Simulation summary

monoclinic ordered CdHf<sub>0.5</sub>Zr<sub>0.5</sub>N<sub>2</sub> (space group P2/m, monoclinic) | HSE06 hybrid DFT | theoretical direct gap E<sub>g</sub>,dir 3.220 eV | G<sub>Hill</sub> 74.37 GPa | E<sub>Hill</sub> 197.7 GPa | Hill-averaged Poisson ratio 0.329 | longitudinal sound velocity v<sub>l</sub> (polycrystalline) 5.697 km s⁻¹ | S-wave velocity of the polycrystalline material 2.875 km s⁻¹